DFT results

r2SCAN+rVV10 run on tantalum oxide trifluoride (Cmcm) finished: u_rms(Ta) along a at 298 K = 0.093 angstrom, rms displacement of Ta along the b axis at 298 K = 0.057 angstrom, rms vibrational amplitude of tantalum in the c direction at 298 K = 0.057 angstrom, u_rms(O) along a at 298 K = 0.117 angstrom, rms displacement of O along the b axis at 298 K = 0.088 angstrom, rms vibrational amplitude of oxygen in the c direction at 298 K = 0.078 angstrom
r2SCAN+U+rVV10 run on CrMn5O12 (C2/m) finished: u_rms(Mn) along a at 298 K = 0.056 angstrom, rms displacement of Mn along the b axis at 298 K = 0.055 angstrom, rms vibrational amplitude of manganese in the c direction at 298 K = 0.087 angstrom, u_rms(Cr) along a at 298 K = 0.061 angstrom, rms displacement of Cr along the b axis at 298 K = 0.058 angstrom, rms vibrational amplitude of chromium in the c direction at 298 K = 0.104 angstrom
r2SCAN+rVV10 run on AlAgGeTe4 (I-4) finished: rms vibrational amplitude of tellurium in the c direction at 298 K = 0.119 angstrom, rms displacement of Te perpendicular to c at 298 K = 0.121 angstrom
r2SCAN run on CuGeON (Pmc2_1) finished: u_rms(O) along a at 298 K = 0.117 angstrom, rms displacement of O along the b axis at 298 K = 0.083 angstrom, rms vibrational amplitude of oxygen in the c direction at 298 K = 0.083 angstrom, u_rms(N) along a at 298 K = 0.072 angstrom, rms displacement of N along the b axis at 298 K = 0.070 angstrom, rms vibrational amplitude of nitrogen in the c direction at 298 K = 0.083 angstrom
r2SCAN+rVV10 run on Ca2SnS4 (Pnma) finished: u_rms(Ca) along a at 298 K = 0.123 angstrom, rms displacement of Ca along the b axis at 298 K = 0.117 angstrom, rms vibrational amplitude of calcium in the c direction at 298 K = 0.111 angstrom, u_rms(Sn) along a at 298 K = 0.112 angstrom, rms displacement of Sn along the b axis at 298 K = 0.112 angstrom, rms vibrational amplitude of tin in the c direction at 298 K = 0.088 angstrom
r2SCAN+U run on CrFeZnO4 spinel (Imma) finished: u_rms(Cr) along a at 298 K = 0.060 angstrom, rms displacement of Cr along the b axis at 298 K = 0.054 angstrom, rms vibrational amplitude of chromium in the c direction at 298 K = 0.058 angstrom, u_rms(O) along a at 298 K = 0.069 angstrom, rms displacement of O along the b axis at 298 K = 0.068 angstrom, rms vibrational amplitude of oxygen in the c direction at 298 K = 0.068 angstrom
r2SCAN run on IrRu7O16 (Immm) finished: u_rms(O) along a at 298 K = 0.067 angstrom, rms displacement of O along the b axis at 298 K = 0.067 angstrom, rms vibrational amplitude of oxygen in the c direction at 298 K = 0.059 angstrom
r2SCAN run on SrTi(BO3)2 (R-3) finished: rms vibrational amplitude of strontium in the c direction at 298 K = 0.087 angstrom, rms displacement of Sr perpendicular to c at 298 K = 0.097 angstrom, rms vibrational amplitude of titanium in the c direction at 298 K = 0.081 angstrom, rms displacement of Ti perpendicular to c at 298 K = 0.064 angstrom, rms vibrational amplitude of boron in the c direction at 298 K = 0.085 angstrom, rms displacement of B perpendicular to c at 298 K = 0.071 angstrom
r2SCAN+rVV10 run on Cd3TeS2 (Fdd2) finished: u_rms(S) along a at 298 K = 0.129 angstrom, rms displacement of S along the b axis at 298 K = 0.122 angstrom, rms vibrational amplitude of sulfur in the c direction at 298 K = 0.123 angstrom
r2SCAN+U run on CrSr2BaO5 (I4/mcm) finished: rms vibrational amplitude of barium in the c direction at 298 K = 0.099 angstrom, rms displacement of Ba perpendicular to c at 298 K = 0.085 angstrom, rms vibrational amplitude of strontium in the c direction at 298 K = 0.080 angstrom, rms displacement of Sr perpendicular to c at 298 K = 0.083 angstrom, rms vibrational amplitude of chromium in the c direction at 298 K = 0.063 angstrom, rms displacement of Cr perpendicular to c at 298 K = 0.073 angstrom
r2SCAN run on ScAu4 (I4/m) finished: rms vibrational amplitude of scandium in the c direction at 298 K = 0.079 angstrom, rms displacement of Sc perpendicular to c at 298 K = 0.080 angstrom, rms vibrational amplitude of gold in the c direction at 298 K = 0.087 angstrom, rms displacement of Au perpendicular to c at 298 K = 0.087 angstrom
r2SCAN run on LaNiSn2 (Cmcm) finished: u_rms(La) along a at 298 K = 0.087 angstrom, rms displacement of La along the b axis at 298 K = 0.093 angstrom, rms vibrational amplitude of lanthanum in the c direction at 298 K = 0.089 angstrom, u_rms(Ni) along a at 298 K = 0.097 angstrom, rms displacement of Ni along the b axis at 298 K = 0.088 angstrom, rms vibrational amplitude of nickel in the c direction at 298 K = 0.096 angstrom
r2SCAN run on TbRhO3 (Pnma) finished: u_rms(Tb) along a at 298 K = 0.059 angstrom, rms displacement of Tb along the b axis at 298 K = 0.072 angstrom, rms vibrational amplitude of terbium in the c direction at 298 K = 0.067 angstrom, u_rms(Rh) along a at 298 K = 0.051 angstrom, rms displacement of Rh along the b axis at 298 K = 0.054 angstrom, rms vibrational amplitude of rhodium in the c direction at 298 K = 0.055 angstrom
r2SCAN run on AlGaAg2O4 (I-4) finished: rms vibrational amplitude of silver in the c direction at 298 K = 0.186 angstrom, rms displacement of Ag perpendicular to c at 298 K = 0.126 angstrom, rms vibrational amplitude of gallium in the c direction at 298 K = 0.094 angstrom, rms displacement of Ga perpendicular to c at 298 K = 0.087 angstrom, rms vibrational amplitude of aluminum in the c direction at 298 K = 0.091 angstrom, rms displacement of Al perpendicular to c at 298 K = 0.085 angstrom
r2SCAN run on Rb3AuSi4 (Pmmn) finished: u_rms(Rb) along a at 298 K = 0.178 angstrom, rms displacement of Rb along the b axis at 298 K = 0.218 angstrom, rms vibrational amplitude of rubidium in the c direction at 298 K = 0.175 angstrom, u_rms(Au) along a at 298 K = 0.144 angstrom, rms displacement of Au along the b axis at 298 K = 0.139 angstrom, rms vibrational amplitude of gold in the c direction at 298 K = 0.098 angstrom
r2SCAN run on Ru3Nb2Ge2 (R3m) finished: rms vibrational amplitude of niobium in the c direction at 298 K = 0.059 angstrom, rms displacement of Nb perpendicular to c at 298 K = 0.057 angstrom, rms vibrational amplitude of ruthenium in the c direction at 298 K = 0.056 angstrom, rms displacement of Ru perpendicular to c at 298 K = 0.054 angstrom, rms vibrational amplitude of germanium in the c direction at 298 K = 0.069 angstrom, rms displacement of Ge perpendicular to c at 298 K = 0.065 angstrom
r2SCAN+U run on ZnFeTiP3O12 (R3c) finished: rms vibrational amplitude of zinc in the c direction at 298 K = 0.072 angstrom, rms displacement of Zn perpendicular to c at 298 K = 0.127 angstrom, rms vibrational amplitude of iron in the c direction at 298 K = 0.067 angstrom, rms displacement of Fe perpendicular to c at 298 K = 0.074 angstrom, rms vibrational amplitude of titanium in the c direction at 298 K = 0.063 angstrom, rms displacement of Ti perpendicular to c at 298 K = 0.070 angstrom
r2SCAN run on Ba2CuScO4 (P4/mmm) finished: rms vibrational amplitude of oxygen in the c direction at 298 K = 0.095 angstrom, rms displacement of O perpendicular to c at 298 K = 0.109 angstrom
r2SCAN run on lithium europium tetraphosphate (C2/c) finished: u_rms(Li) along a at 298 K = 0.123 angstrom, rms displacement of Li along the b axis at 298 K = 0.102 angstrom, rms vibrational amplitude of lithium in the c direction at 298 K = 0.119 angstrom, u_rms(Eu) along a at 298 K = 0.091 angstrom, rms displacement of Eu along the b axis at 298 K = 0.079 angstrom, rms vibrational amplitude of europium in the c direction at 298 K = 0.083 angstrom
r2SCAN+U run on BaMn2P4O14 (P-1) finished: u_rms(P) along a at 298 K = 0.073 angstrom, rms displacement of P along the b axis at 298 K = 0.070 angstrom, rms vibrational amplitude of phosphorus in the c direction at 298 K = 0.077 angstrom, u_rms(O) along a at 298 K = 0.095 angstrom, rms displacement of O along the b axis at 298 K = 0.092 angstrom, rms vibrational amplitude of oxygen in the c direction at 298 K = 0.098 angstrom
r2SCAN run on LuCOB (Cm) finished: u_rms(Ca) along a at 298 K = 0.086 angstrom, rms displacement of Ca along the b axis at 298 K = 0.106 angstrom, rms vibrational amplitude of calcium in the c direction at 298 K = 0.084 angstrom, u_rms(Lu) along a at 298 K = 0.068 angstrom, rms displacement of Lu along the b axis at 298 K = 0.088 angstrom, rms vibrational amplitude of lutetium in the c direction at 298 K = 0.067 angstrom
r2SCAN+U run on AgZnCrF6 (P-31c) finished: rms vibrational amplitude of silver in the c direction at 298 K = 0.112 angstrom, rms displacement of Ag perpendicular to c at 298 K = 0.133 angstrom, rms vibrational amplitude of zinc in the c direction at 298 K = 0.146 angstrom, rms displacement of Zn perpendicular to c at 298 K = 0.101 angstrom, rms vibrational amplitude of chromium in the c direction at 298 K = 0.124 angstrom, rms displacement of Cr perpendicular to c at 298 K = 0.096 angstrom
r2SCAN run on Tb4N2Se3 (C2/m) finished: u_rms(Tb) along a at 298 K = 0.078 angstrom, rms displacement of Tb along the b axis at 298 K = 0.072 angstrom, rms vibrational amplitude of terbium in the c direction at 298 K = 0.075 angstrom, u_rms(N) along a at 298 K = 0.088 angstrom, rms displacement of N along the b axis at 298 K = 0.078 angstrom, rms vibrational amplitude of nitrogen in the c direction at 298 K = 0.082 angstrom
r2SCAN run on LiEuPS4 (I41/acd) finished: rms vibrational amplitude of lithium in the c direction at 298 K = 0.209 angstrom, rms displacement of Li perpendicular to c at 298 K = 0.154 angstrom, rms vibrational amplitude of europium in the c direction at 298 K = 0.119 angstrom, rms displacement of Eu perpendicular to c at 298 K = 0.124 angstrom, rms vibrational amplitude of phosphorus in the c direction at 298 K = 0.108 angstrom, rms displacement of P perpendicular to c at 298 K = 0.104 angstrom